Calculated properties

crystal, symmetry, system, functional, calculated bandgap [eV]
MnFeCo4Ga2, R-3m, "R-3m-ordered, unlike-pair fraction 50%", PBEsol+DMFT, 0.0
MgCdGe, F-43m, +2.25% strain applied along the [111] axis, HSE06, 0.0
TiFePd2, I4/mmm, -, optB86b-vdW, 0.0
Hf3TaAu8, Immm, -, HSE06, 0.0
HfZrRu2N4, P3m1, -, LDA, 0.0
AlB2Sb3, P6_3mc, -, r²SCAN, 0.0
Hg6Zn4Se2TeS7, Pm, -, HSE06, 0.2
NaBiPb2O6, P4mm, -, PBE0, 2.1
Mn4N, Pm-3m, "uniaxially strained by +1.6% along [111], zero transverse strain", HSE06, 0.0
W2MoSiC4, P3m1, "-3% biaxial strain in the (0001) plane, other dimensions held", HSE06, 0.0
Cu2ZnSiSSe3, Cc, -, GW (G0W0@HSE06), 1.7
CaTi2O4, Cmcm, +1% (001) biaxial strain, GFN1-xTB (tight binding), 0.0